| formula | symmetry | method | result |
|---|---|---|---|
| monoclinic lanthanum diantimonide | P21/c, #14 | r2SCAN+rVV10 | electric field gradient Vzz at La -5.25 ×10²¹ V/m²; EFG asymmetry parameter η at the La site 0.78; magnitude of the La quadrupole coupling constant 26.1 MHz; highest NQR transition frequency for La 5.24 MHz |
| orthorhombic Ti2YLaO6 | Pmc21, #26 | r2SCAN+U | electric field gradient Vzz at La -10.5 ×10²¹ V/m²; EFG asymmetry parameter η at the La site 0.58; magnitude of the La quadrupole coupling constant 52.1 MHz; highest NQR transition frequency for La 10.8 MHz; electric field gradient Vzz at Y -6.09 ×10²¹ V/m²; EFG asymmetry parameter η at the Y site 0.44 |
| rhombohedral La2SbS | R-3m, #166 | r2SCAN+rVV10 | electric field gradient Vzz at La 1.91 ×10²¹ V/m²; EFG asymmetry parameter η at the La site 0.00; magnitude of the La quadrupole coupling constant 9.50 MHz; highest NQR transition frequency for La 2.04 MHz; electric field gradient Vzz at Sb 1.80 ×10²¹ V/m²; EFG asymmetry parameter η at the Sb site 0.00 |
| YPd2Al5 | Immm | r2SCAN meta-GGA | electric field gradient Vzz at Y 8.11 ×10²¹ V/m²; EFG asymmetry parameter η at the Y site 0.01; electric field gradient Vzz at Pd 2.02 ×10²¹ V/m²; EFG asymmetry parameter η at the Pd site 0.97; magnitude of the Pd quadrupole coupling constant 32.3 MHz; highest NQR transition frequency for Pd 8.59 MHz |